DFT results

Crystal, Space group, System, Method, Remark, Result, experimental value
cubic V2Co9Ni12C6, Fm-3m, -, DFT (PBE), -, formation energy from the elements 0.03 eV atom⁻¹, -
cubic AgAl3, Pm-3m, -, EAM (force field), -, mean atomic volume 16.7 Å³ per atom, -
BaCo2Bi2O, P4/mmm, -, MACE-MPA-0 (machine-learned potential), without LO-TO splitting, highest-frequency Γ mode without LO–TO splitting 359 cm⁻¹, -
rhombohedral MgZn4O5, R3m, -, MACE-MPA-0+D3(BJ) (machine-learned potential), -, mean atomic volume 12.1 Å³ per atom, -
orthorhombic ScAlN2, Pna2_1, -, DFT (PBEsol), -, energy relative to the R-3m phase 49.94 meV per atom, -
hexagonal HfZrN2, P-6m2, (11-20) in-plane biaxial strain of +3%, DFT (PBE), doubtful, average Fermi velocity 4.542 10⁵ m/s; strain energy per atom 34.02 meV per atom, -
cubic Cd4TeSe3, P-43m, with the lattice vectors of Hg4TeSe3, TASK, -, computed bandgap 1.81 eV, -
anatase HfO2, -, -, hybrid DFT (HSE06), -, computed bandgap 6.05 eV, HfO2 (amorphous): band gap = 5.7 eV (electron energy loss spectroscopy)
rutile GeO2, P4_2/mnm, -, PBE+SOC, -, hole eff. mass (directional harmonic avg.) 1.217 m₀, -
orthorhombic TaWRu, Amm2, -, DFT-LDA, -, "near-Fermi-level density of states (DOS, window half-width ≈ 0.2 eV) 0.842 states/eV per atom", -
Sr2CaTi3O9, Cmmm, +2% uniaxial strain along [010], DFT-LDA, -, cell parameter a 5.406 Å; unit-cell edge length b 16.63 Å; cell length c 3.830 Å; mass per unit volume 4.851 g/cc; mean nearest-neighbour (NN) spacing 2.081 Å; shortest bond length from Ca to its first coordination sphere 2.703 Å, -
trigonal W2SSe3, P3m1, (0001) in-plane biaxial strain of -2.4%, GFN1-xTB (tight binding), doubtful: it relaxed to a cell whose proportions differ from the given one's by over 8%, "hole eff. mass (directional harmonic avg.) 1.077 m₀; strain energy per atom 14.68 meV per atom; average in-plane normal stress (+ tensile, − compressive) -5.583 GPa", -
trigonal Ge7Si, P3m1, -, rSCAN, doubtful: it includes the strain energy of another functional's geometry, formation energy from the elements 0.02 eV atom⁻¹, -
orthorhombic CuMnAs, Pmm2, (001) in-plane biaxial strain of -0.5%, DFT (PBEsol), -, mean atomic volume 13.6 Å³ per atom, -
SnSi2C3, P3m1, -, PW91, -, hole eff. mass (directional harmonic avg.) 0.473 m₀; Hill-averaged shear modulus G_H 133.1 GPa; polycrystalline Young's modulus (Hill) 315.9 GPa; elastic modulus C11 365.6 GPa; elastic modulus C12 77.33 GPa, -
TaNbV2O10, Pm, -, DFT (PBEsol), -, hole eff. mass (directional harmonic avg.) 2.388 m₀, -